Ti-doped m-ZrO2 (P21/c), 6.25 cat% Ti, in-plane cell vectors of the polar phase's (001) plane scaled by -1% biaxial strain, own orientation of lowest energy, one special quasi-random Zr30Ti2O64 cell by r2SCAN+rVV10 → unit-cell angle β 98.2 degrees, cell volume normalized per cation site 34.07 Å^3, average in-plane stress (positive = tensile, negative = compressive) -4.4 GPa
an isolated pair of neutral He and Sn atoms, lowest electronic state found, relative to the separate atoms by scalar-relativistic r2SCAN (remark: not checked against measurements) → interaction energy ΔE_int at 0.35 Å 604.4 eV, interaction energy ΔE_int at 0.4 Å 427.6 eV, interaction energy ΔE_int at 0.45 Å 311.1 eV, interaction energy ΔE_int at 0.5 Å 232.6 eV, interaction energy ΔE_int at 0.6 Å 138.8 eV, interaction energy ΔE_int at 0.7 Å 87.30 eV
gas-phase reaction Si(iBu)(NMe2)3 → SiH(NMe2)3 + Me2C=CH2 by PBE0-D3(BJ) (remark: not checked against measurements) → ΔH(298 K) of reaction 114.4 kJ/mol, reaction entropy at 298 K and 1 bar 185 J/(mol K)
amorphous SiO2 with 4.1 OH/nm², Mo(C6H6)2 adsorbed on a full inhibitor layer of bis(dimethylamino)dimethylsilane (bound by SiMe2(NMe2)2 + H* → SiC4H12N* + C2H7N; 2.1 per nm²), A = 1.45 nm² per cell by transition-state theory on HSE06-D3(BJ)//r2SCAN+rVV10 (remark: not checked against measurements; a structure isn't fully relaxed; one patch of a glass that a learned potential made; the slab has a lower form; with estimated vibrations) → activation energy for molecular desorption from the Arrhenius equation at 250 °C 0.68 eV, base-10 logarithm of the rate constant for desorption of the intact molecule in s⁻¹ at 150 °C 8.3, base-10 logarithm of the rate constant for desorption of the intact molecule in s⁻¹ at 250 °C 9.9, base-10 logarithm of the rate constant for desorption of the intact molecule in s⁻¹ at 350 °C 10.9
ordered Ge0.25Si0.75 [P-4m2, No. 115], Ni in an interstitial position, alloy with an ordered atomic arrangement by HSE06 hybrid DFT (remark: a lower state may be missing; a further charge may be stable; this method missed its lab check) → only thermodynamically stable charge state 0.00 e
aqueous [Cu(H2O)4]⁺, tetrahedral, singlet by B3LYP-D4/C-PCM with 12 explicit outer waters → d_avg(Cu–OH₂) 2.156 Å, mean number of H-bonds donated by the solute to the outer waters 8, mean number of H-bonds accepted by the solute from the outer waters 4
beta-trisilicon tetranitride [P63/m, No. 176], Pd substitutional on Si, M_tot = 2 μ_B at q = 0, M_tot = 3 μ_B at q = -1 by HISS (remark: the spin is unsure; this method missed its lab check) → (−/0) thermodynamic transition level above the valence band edge 1.58 eV, (−/0) thermodynamic transition level below the conduction band edge 5.05 eV
NH3* + Br* → NH2* + HBr* step on the (321) surface of Mo by rev-vdW-DF2 (remark: this method missed its lab check; only an estimate, as no saddle converged) → activation barrier with respect to the separately adsorbed reactants 1.59 eV
adsorbed layer of carbon atoms on the Si termination of C49-TiSi2(021) (lattice constants a < c < b), in-plane cell area 1.36 nm² by rev-vdW-DF2 (remark: not checked against measurements; the surface itself rearranges; lies above a mixture of thinner and denser layers in rev-vdW-DF2) → mean formation energy per adsorbate at 8.1 per nm², against CH4(g) and H2(g) 1.87 eV
gas-phase reaction AlH2(EtCp) → AlH + EtCpH, EtCpH: 1-ethylcyclopentadiene by CCSD(T)//PBE0-D3(BJ) (remark: not checked against measurements) → enthalpy change for the reaction at 298 K 192.5 kJ/mol
cyclo[CCHCH(O)CHCH]_ad + O_ad → cyclo[CCCH(O)CHCH]_ad + OH_ad on the (211) surface of Ir by rev-vdW-DF2 → stretched C-H bond length in the TS geometry (bond breaking) 1.47 Å, H-O bond length in the transition state (forming bond) 1.26 Å, rigid-slab imaginary frequency at the first-order saddle point, given as a positive number 1696 1/cm, net Bader charge of the adsorbate at the transition state -1.39 e, ZPE(TS) − ZPE(reactant state) -0.16 eV
clean W(110), reaction Hf(OiPr)4 → C12H27HfO4* + H* (by C-H scission; Hf(OiPr)4 = tetraisopropoxohafnium) at a full inhibitor layer of butanethiol (bound by BuSH → C4H9* + S* + ½ H2; 2.7 per nm²), less one molecule per cell,, A = 1.48 nm² per cell by r2SCAN+rVV10 (remark: not checked against measurements; no path to this product was searched; the inhibitors move aside, over an unknown barrier) → reaction energy to the adsorbed products, relative to the separated reactants -2.43 eV
pair of neutral He and Nb atoms in vacuum, lowest state found, E(AB) − E(A) − E(B) by scalar-relativistic r2SCAN (remark: not checked against measurements) → interaction energy ΔE_int at 2.2 Å 0.056 eV
monoclinic HfO2 [P21/c], interstitial Hf, in its lowest form at each charge by HSE06 hybrid DFT (remark: a doubtful state; not checked against measurements) → lowest eigenvalue of the elastic dipole tensor in charge state +4, with the Fermi level at the VBM (positive for lattice expansion) 16.8 eV, middle of the three eigenvalues of the elastic dipole P, charge state q = +4, Fermi level pinned at the VBM, P > 0 for expansion 33.3 eV, maximum eigenvalue of the elastic dipole tensor P_ij for q = +4 and E_F = E_VBM (positive = expansive) 34.2 eV
Si(110), with one H on each top Si atom, etch step (*Si)(*SiH)2SiH + HF(g) + H2O(g) → (*Si)(*SiH)2SiF + H2(g) + H2O(g) (HF replacing H, with H2O as the proton's relay), 1.25 nm² cell by RPBE//r2SCAN+rVV10 (remark: not checked against measurements) → total binding energy of the two coadsorbed reactants relative to the free molecules and surface (negative if bound) -0.26 eV, overall reaction energy (isolated reactants to isolated products) -0.84 eV, energy of the adsorbed products relative to the separated reactants -0.86 eV, E(both gaseous products desorbed) − E(both adsorbed) 0.02 eV
Mg2Ir5GaB2 [P4/mbm, No. 127], structure optimized with r2SCAN by LAK + Boltzmann transport with a constant mean free path (remark: the same calculation in r2SCAN missed its lab check) → ordinary low-field Hall coefficient R_H for B ∥ a at 295 K (negative for electrons) 3.76 ×10⁻¹⁰ m³/C, low-field ordinary R_H (295 K, H ∥ c) 1.56 ×10⁻¹⁰ m³/C, ordinary R_H at 295 K (low-field limit, directional average, negative if electron-like) 3.03 ×10⁻¹⁰ m³/C
CH3CH2CH2CH3* on Rh(211) by r2SCAN+rVV10//rev-vdW-DF2 (remark: the same calculation in rev-vdW-DF2 missed its lab check on binding energies; the slab's lower magnetic state isn't used) → harmonic ΔG_ads at 200 °C, 10 Pa 0.25 eV, harmonic ΔG_ads at 300 °C, 10 Pa 0.48 eV, harmonic ΔG_ads at 400 °C, 10 Pa 0.70 eV
borosilicate glass (Si30B8O72 model, Si:B = 15:4), one Ar atom, at one supercell's bottleneck, ringed by 6 Si, 2 B and 8 O atoms and centred 2.02 Å from the nearest atom of the empty host, with a closest Ar–O contact of 2.57 Å by r2SCAN+rVV10 (remark: not checked against measurements; the glass is a bond-switching model) → permeation activation energy E_P (maximum along the most favorable pathway through the glass, measured from the free gas) 1.26 eV, migration energy E_m (deepest site to the peak of the lowest-barrier path across the glass) 1.52 eV, permeation-barrier zero-point correction ΔE_ZPE 0.02 eV
Zn–C2H5 bond cleavage in adsorbed Zn(C2H5) to give adsorbed fragments on Ni(111) by harmonic transition-state theory on rev-vdW-DF2 (remark: this method missed its lab check on barriers) → log10 of the rate constant of the forward reaction in s⁻¹ at 200 °C 4.8, log10 of the rate constant of the forward reaction in s⁻¹ at 300 °C 6.1, log10 of the rate constant of the forward reaction in s⁻¹ at 400 °C 7.0, log10 of the reverse rate coefficient in s⁻¹ per surface site at 300 °C, for unit coverages of the reacting species 6.8
TiI4* → TiI3* + I* on the Al-terminated Al3Ti(110) surface by harmonic transition-state theory on optB88-vdW//rev-vdW-DF2 (remark: the same calculation in rev-vdW-DF2 missed its lab check on barriers) → log10 of the rate constant of the forward reaction in s⁻¹ at 200 °C 11.7, log10 of the rate constant of the forward reaction in s⁻¹ at 300 °C 11.9, log10 of the rate constant of the forward reaction in s⁻¹ at 400 °C 12.0, log10 of the reverse rate coefficient in s⁻¹ per surface site at 300 °C, for unit coverages of the reacting species 10.5, log10 of the reactive sticking coefficient at 300 °C 0.0
GaN (gallium mononitride) [P63mc, No. 186], Y on Ga's site at the extrinsic stacking fault on (0001), charge state 0 by PBEsol on r2SCAN geometries (remark: not checked against measurements) → segregation energy at the site closest to the fault plane (negative = bound) 0.165 eV, segregation energy at the lowest-energy site near the fault (negative = bound) 0.020 eV
added K atom in a-CaMgSi2O6, ε_F = E_g/2, referenced to the VBM by r2SCAN+rVV10 on r2SCAN geometries (remark: not checked against measurements; a learned potential made the glass) → lowest-energy charge state 1 e
amorphous 1:2:1 indium-gallium-zinc oxide, O atom (bonded to 2 Ga and 1 Zn; 3.37 Å from the defect) at interstitial H (charge +1; as a hydroxyl; nearest metals Ga at 2.5 Å, Ga at 2.5 Å, In at 2.6 Å, Ga at 2.9 Å and Ga at 3.3 Å) by r2SCAN meta-GGA (remark: such values missed their lab check; a learned potential made the glass) → ¹⁷O C_Q -3.85 MHz, electric-field-gradient (EFG) asymmetry η 0.49
an isolated pair of neutral Mn and Ni atoms, lowest electronic state found, head-on collision, by centre-of-mass energy by scalar-relativistic MP2 (remark: not checked against measurements; less sure, as one determinant describes the pair poorly; far from CCSD(T), as second order isn't enough) → distance of closest approach at 10 eV 1.326 Å